Computed values

the Ta(CH3)F4* + H* -> TaF4* + CH4* step on the Al-terminated Al3Ta(110) slab was studied in RPBE//rev-vdW-DF2 (remark: this method puts whole depositions too far uphill), where its surface reaction energy ΔE, each adsorbate in its own cell equals -1.02 eV.
Within r2SCAN+rVV10, one W adatom on free-standing graphene with an isolated C vacancy at a biaxial tensile strain of 4% (remark: not checked against measurements; leaving the opening costs more) is found to have a trans-sheet penetration energy barrier measured from the as-landed position of 2.51 eV.
Within HISS, low-density amorphous InGaZnO4 (5.24 g/cm³) containing one interstitial N2 molecule (void-adjacent site average, EF = E_CBM, vs. N2(g)) (remark: a learned potential made the glass; not checked against measurements; without dispersion) is found to have a defect formation energy, q = 0 of 0.07 eV.
Within PBEsol (partly with r2SCAN force constants) + T-matrix and Boltzmann transport, interstitial phosphorus (P(i)) in BN (boron nitride) [No. 216] (defects of charge +3 at 1 × 10²⁰ cm⁻³, no scattering by free electrons or holes) (remark: the same calculation in r2SCAN missed its lab check on dopants that give free carriers; the defect's scattering is probably a little low; from a small supercell, whose images affect the defect strongly) is found to have a 300 K lattice thermal conductivity with phonon MFPs boundary-limited to 20 nm of 48.3 W/(m K), a 300 K lattice thermal conductivity with phonon MFPs boundary-limited to 100 nm of 99.0 W/(m K) and a 300 K lattice thermal conductivity with phonon MFPs boundary-limited to 1000 nm of 168 W/(m K).
Within r2SCAN+rVV10 on rev-vdW-DF2 geometries, an ordered monolayer of the silanetriol C11H26O4Si (O-H* + R-Si(OH)3 → O-Si(OH)2R* + H2O, R = 11-hydroxyundecyl) on α-cristobalite SiO2(101) with 4.9 single silanols per nm² (4.9 molecules per nm², 2 per cell) (remark: not checked against measurements; the silanes aren't cross-linked) is found to have a reaction energy per molecule relative to the uncoated surface and gas-phase molecules (negative = favorable) of -1.72 eV.
The reaction aniline → NHPh* + H* (by N-H scission) on (0001) surface of ruthenium with all fcc hollow sites occupied by hydrogen atoms (A = 1.01 nm², P = 10 Pa) was studied in transition-state theory on r2SCAN+rVV10 (remark: this method missed its lab check on sticking probabilities; assumes that the H is carried off), where its log10(r_net / s⁻¹) per site at 150 °C, competing reactions neglected equals -13.4, its log10(r_net / s⁻¹) per site at 250 °C, competing reactions neglected equals -10.9, its log10(r_net / s⁻¹) per site at 350 °C, competing reactions neglected equals -9.2 and its log10(r_net / s⁻¹) per site at 450 °C, competing reactions neglected equals -7.9.
a Si dangling bond (backed by three C) with N in place of the Si near the interface of Al2O3 on 4H-SiC(0001) (0.9 Å into the 4H-SiC from interface 1, the Si face, (0001), of 4H-SiC against Al2O3) was studied in HSE (remark: one site in one model; this method missed its lab check), where its A_iso(14N) of the atom with the highest spin population, q = -1 equals 57.3 MHz.
orthorhombic antipolar Hf0.5Zr0.5O2 (space group No. 61, Pbca) containing indium on 3.12% and tantalum on 3.12% of its cation sites (relaxed lattice parameters and positions (zero stress), one Hf15Zr15InTaO64 SQS, no configurational averaging) was studied in HSE06 on r2SCAN+rVV10 geometries (remark: not checked against measurements), where its relative energy (polar Pca2_1 phase = 0) equals -10.4 meV per formula unit.
Within HSE, a Ga vacancy near the buried interface between amorphous HfO2 (top) and amorphous InGa3Zn2O8 (bottom) (z = 3.0 Å into amorphous InGa3Zn2O8, with z = 0 at interface 1) (remark: one site in one model; a metastable level; the defect moves or rebonds away from this site; includes a wider rearrangement of the stack; this method missed its lab check) is found to have a Fermi level above the amorphous InGa3Zn2O8 VBM at which charge states +2 and +1 have equal formation energy of 1.21 eV.
A Zn atom (bonded to 4 O at 1.91 to 2.08 Å) in amorphous indium gallium zinc oxide with an atomic ratio of In:Ga:Zn = 1:1:2 (quenched sample no. 1, free of defects) was studied in r2SCAN with semicore states (remark: such values missed their lab check; a learned potential made the glass), where its ⁶⁷Zn quadrupole coupling constant (C_Q) equals 21.1 MHz.
Within one-shot HSE06 on r2SCAN+rVV10 orbitals and geometries, a free-standing (101) slab of polar orthorhombic (Pca21) HfO2 with 8 cation layers (polar c axis, coverage of 1 HF per 36 Å² on each face) (remark: not checked against measurements) is found to have an energy of the parent bulk crystal relative to the bulk monoclinic (P21/c) phase of 71.9 meV per cation.
Within optB88-vdW on rev-vdW-DF2 geometries, an ordered monolayer of the phosphonic acid C10H6F17O3P (R-PO(OH)2 → RPO3H* + ½ H2, R = 1H,1H,2H,2H-perfluorodecyl) on clean Au(111) (2.75 × 10¹⁴ molecules/cm², 1 per cell) (remark: this kind of calculation missed its lab check; such changes were mostly too negative; noisy by about 0.05 eV; without the herringbone reconstruction) is found to have a WF shift vs. uncoated substrate of 0.85 eV.
Within CCSD(T)//ωB97X-D3(BJ), the formation of the SiHClI⁺/Cl⁻ ion pair in electron collisions with free SiHCl2I molecules (remark: not checked against measurements) is found to have a 0 K thermochemical threshold energy of 8.59 eV.
Within r²SCAN, a Zn atom (neighbours O at 1.92, 1.93, 1.94 and 1.99 Å; nearest metal Ga at 3.01 Å; 4.82 Å from the defect) at an O vacancy (charge +1; the missing O was bonded to 2 Ga and 1 Zn; nearest metals Zn at 1.8 Å, Ga at 1.9 Å, Ga at 2.3 Å, Ga at 2.9 Å and Ga at 3.6 Å) in amorphous indium gallium zinc oxide with an atomic ratio of In:Ga:Zn = 1:2:1 (remark: a learned potential made the glass; this form is never the stable one in HSE06) is found to have a spin-up minus spin-down s-electron count in the atomic PAW sphere of 0.003 electrons, a p-orbital spin population in the atom's PAW sphere of 0.003 electrons and a d-projected spin population within the atomic PAW sphere of 0.003 electrons.
Within r²SCAN, single-layer GeSe with the SnS-type structure (relaxed from an initially polar configuration at a biaxial strain of +4%) (remark: not checked against measurements) is found to have a lattice constant along the armchair direction of 4.943 angstrom, a zigzag-direction cell parameter of 3.903 angstrom, an out-of-plane distance Δz between the two surface atomic planes of 2.60 angstrom, an off-center displacement of the metal ions along the armchair axis of 0.772 angstrom, a 2D electric polarization in the plane of the sheet of 488 pC/m and a metal-ion effective charge averaged over its polar off-centering of 3.8 e.
The ligand transfer F* + Al(CH3)3 → CH3* + AlF(CH3)2, which hands CH3 to a top Zn atom (originally bonded to 5 F) on ZnF2(110) facet (in-plane supercell area: 1.65 nm2) was studied in ωB97M-V//r2SCAN+rVV10 (remark: r2SCAN+rVV10 missed its lab check on barriers; a lower path may exist; no saddle was found; the barrier may be largely the molecule's release from another site), where its Ea from the adsorbed state equals 1.84 eV.